At the AM05 level, Ru substituting for Hf (15-fold site) in Hf3AlN [Cmcm] (1 in 18) (remark: doubtful: it includes the strain energy of another functional's geometry) shows a substitution energy of 1.6 eV. At the r²SCAN+rVV10 level, a (100) slab of TiYGe [I4/mmm] (film thickness 6.0 Å) (remark: doubtful: it includes the strain energy of another functional's geometry) shows a specific surface energy of 1.9 J/m². At the mBEEF level, a neutral Mg-on-Al antisite (site 2 of 3) in Al<sub>9</sub>Mg<sub>5</sub> [R-3m] (Mg-rich case, periodic cell with 56 atoms) (remark: doubtful: it includes the strain energy of another functional's geometry) shows a formation energy of 0.1 eV. At the r²SCAN level, a P atom occupying a S lattice site in Pb<sub>4</sub>SSe<sub>2</sub>Te [P4/mmm] (substituted fraction x = 1/4) shows a cell parameter a of 4.401 Å, a lattice parameter c of 12.38 Å, an average distance from the impurity site to the 6 nearest atoms of 2.956 Å and a relative change in mean atomic volume of -0.928 %. According to r²SCAN+D3(BJ), Bi substituting for Mo in W2TiMoS8 [P3m1] (1 in 4) has an average DOS within approximately ±0.4 eV of the Fermi level of 0.229 states/eV per atom. At the HISS level, CoRhMg<sub>2</sub>Sb<sub>2</sub> [Ibam] shows a theoretical E<sub>g</sub> of 0.0 eV. According to GGA-PBEsol, the (110) surface of HfTiTe4 [Imma] (8.3 Å film) has an electron work function of 5.0 eV. According to r²SCAN, Sn<sub>2</sub>Sr<sub>3</sub>Ba<sub>3</sub>Te<sub>8</sub> [Pm] has a V/N of 40 A^3/atom. According to AM05, SnNiZr<sub>4</sub> [P4/mcc] has an average DOS within approximately ±0.4 eV of the Fermi level of 1.229 states/eV per atom. At the HISS+SOC level, Ru<sub>2</sub>CaC<sub>2</sub> [I4/mmm] shows an average DOS within approximately ±0.2 eV of the Fermi level of 0.208 states/eV per atom. At the r²SCAN+SOC level, Hg substituting for Ga in Ti4GaC2S [P-6m2] (1 in 4) shows a substitution energy of 0.7 eV. At the GGA-PBEsol level, As1 Li2 Na1 O4 (010) [Pmn21, orthorhombic] (slab thickness = 10.4 Å) shows an electron affinity χ of 2.2 eV.